First-principles data

r2SCAN with HSE06's shift predicts that non-crystalline As29Te56Se15 (at.%) (remark: a learned potential made the glass) has a refractive index at 1550 nm of 4.266.
DFT (r2SCAN) gives Cu on Si's site in amorphous Si3N4 (mean over sites, Fermi level at the valence band's top, against fcc Cu and Si) (remark: the same calculation in HSE06 failed its lab check in oxides; a learned potential made the glass) a defect formation energy E_f in the 0 charge state of 5.96 eV, a defect formation energy E_f in the -1 charge state of 6.38 eV, a defect formation energy E_f in the -2 charge state of 7.61 eV and a defect formation energy E_f in the -3 charge state of 9.97 eV.